CoPt2W (space group Cmcm, no. 63), at a pressure of 4 GPa
functional: GGA-PBEsol
density of states within about 0.2 eV of the Fermi energy: 0.893 states/eV per atom
spin polarization near EF: -32.63 %
maximum site-projected spin moment: 0.391 μ_B
magnetocrystalline anisotropy energy E_MCA (positive favors an easy axis): -0.061 meV atom⁻¹
K_MCA (> 0 for an easy axis): -0.716 MJ/m³
local orbital moment on the most magnetic species: 0.012 μ_B